La2IrAu3Ge4 [P4mm] was studied in DFT-r2SCAN, where its ρλ along the worst axis equals 29.6 ×10⁻¹⁶ Ω m².

Within DFT-r2SCAN, Hf12In3Bi [P4/mmm] is found to have a ρλ along the worst axis of 26.9 ×10⁻¹⁶ Ω m².